DFT results

## Cu3Ir2 (space group R-3m)
r²SCAN results
occupation n_5d per Ir atom: 8.0
occupied Ir 5d band center relative to the Fermi level: -3.35 eV
occupation n_3d per Cu atom: 9.7
occupied Cu 3d band center relative to the Fermi level: -2.78 eV

## GdGa2 (space group P6/mmm)
r²SCAN results
occupation n_5d per Gd atom: 2.0
occupied Gd 5d band center relative to the Fermi level: -2.01 eV
occupation n_4f per Gd atom: 7.0
occupied Gd 4f band center relative to the Fermi level: -5.45 eV
occupation n_4s per Ga atom: 0.9
occupied Ga 4s band center relative to the Fermi level: -7.12 eV

## Ba2Ga3Ge4Mg (space group P-4m2)
r²SCAN results
occupation n_4s per Ge atom: 1.5
occupied Ge 4s band center relative to the Fermi level: -8.47 eV
occupation n_4p per Ge atom: 3.2
occupied Ge 4p band center relative to the Fermi level: -2.94 eV

## IOTi (space group Pmmn)
r2SCAN+U+rVV10 results
occupation n_3d per Ti atom: 2.2
barycentre of the filled part of the Ti 3d band referenced to the valence band edge Ev: -2.67 eV
occupation n_2p per O atom: 5.0
barycentre of the filled part of the O 2p band referenced to the valence band edge Ev: -4.92 eV
occupation n_5p per I atom: 5.3
barycentre of the filled part of the I 5p band referenced to the valence band edge Ev: -2.40 eV

## Ni9Pt2Sb (space group P4/mmm)
r²SCAN results
occupation n_3d per Ni atom: 8.8
occupied Ni 3d band center relative to the Fermi level: -2.07 eV
occupation n_5d per Pt atom: 9.1
occupied Pt 5d band center relative to the Fermi level: -3.91 eV
occupation n_5s per Sb atom: 1.6
occupied Sb 5s band center relative to the Fermi level: -11.11 eV

## RbRaAsS4 (space group P21/m)
r2SCAN+rVV10 results
occupation n_4p per Rb atom: 6.0
barycentre of the filled part of the Rb 4p band referenced to the valence band edge Ev: -9.96 eV
occupation n_4s per As atom: 1.4
barycentre of the filled part of the As 4s band referenced to the valence band edge Ev: -12.78 eV
occupation n_4p per As atom: 2.8
occupation n_3p per S atom: 4.8

## Rh7Si4Y3 (space group C2/m)
r²SCAN results
occupation n_4d per Y atom: 2.1
occupied Y 4d band center relative to the Fermi level: -2.89 eV
occupation n_4d per Rh atom: 8.4
occupied Rh 4d band center relative to the Fermi level: -2.79 eV
occupation n_3p per Si atom: 2.7
occupied Si 3p band center relative to the Fermi level: -3.83 eV

## B3Ni6Pt (space group P21/m)
r²SCAN results
occupation n_3d per Ni atom: 8.8
occupied Ni 3d band center relative to the Fermi level: -2.30 eV
occupation n_5d per Pt atom: 8.9
occupied Pt 5d band center relative to the Fermi level: -3.80 eV
occupation n_2p per B atom: 2.7
occupied B 2p band center relative to the Fermi level: -4.83 eV

## SnTi2W (space group P4/mmm)
r²SCAN results
occupation n_5p per Sn atom: 3.1
occupied Sn 5p band center relative to the Fermi level: -3.58 eV

## CuPdPtSc (space group F-43m)
r²SCAN results
occupation n_3d per Sc atom: 1.8
occupied Sc 3d band center relative to the Fermi level: -3.20 eV
occupation n_4d per Pd atom: 9.4
occupied Pd 4d band center relative to the Fermi level: -3.39 eV
occupation n_5d per Pt atom: 9.1
occupied Pt 5d band center relative to the Fermi level: -3.62 eV

## C9H11FN6O2 (space group P-1)
r2SCAN+rVV10 results
occupation n_2p per N atom: 3.8
barycentre of the filled part of the N 2p band referenced to the valence band edge Ev: -5.12 eV
occupation n_2p per F atom: 5.2
barycentre of the filled part of the F 2p band referenced to the valence band edge Ev: -6.44 eV

## NaZnPO4 (sodium zinc phosphate) (space group P21/c)
r²SCAN results
occupation n_3d per Zn atom: 9.9
barycentre of the filled part of the Zn 3d band referenced to the valence band edge Ev: -3.78 eV
occupation n_3p per P atom: 1.1
barycentre of the filled part of the P 3p band referenced to the valence band edge Ev: -4.92 eV
occupation n_2p per O atom: 5.2
barycentre of the filled part of the O 2p band referenced to the valence band edge Ev: -2.71 eV

## AcNpRb2Se4 (space group P2/m)
r2SCAN+rVV10 results
occupation n_4p per Rb atom: 6.0
barycentre of the filled part of the Rb 4p band referenced to the valence band edge Ev: -11.62 eV
occupation n_6d per Ac atom: 1.8
occupation n_5f per Ac atom: 0.4
barycentre of the filled part of the Ac 5f band referenced to the valence band edge Ev: -2.40 eV
occupation n_6d per Np atom: 1.8

## ZrTiI6 (space group C2/m)
r2SCAN+U+rVV10 results
occupation n_4d per Zr atom: 2.7
occupation n_3d per Ti atom: 2.7
barycentre of the filled part of the Ti 3d band referenced to the valence band edge Ev: -1.28 eV
occupation n_5p per I atom: 5.3
barycentre of the filled part of the I 5p band referenced to the valence band edge Ev: -2.52 eV

## Hf2N2Sc (space group Immm)
r²SCAN results
occupation n_3d per Sc atom: 1.8
occupied Sc 3d band center relative to the Fermi level: -2.23 eV
occupation n_5d per Hf atom: 2.6
occupied Hf 5d band center relative to the Fermi level: -3.11 eV
occupation n_2p per N atom: 4.1
occupied N 2p band center relative to the Fermi level: -5.15 eV

## CNSTi3 (space group P-3m1)
r²SCAN results
occupation n_3p per S atom: 4.6
occupied S 3p band center relative to the Fermi level: -5.37 eV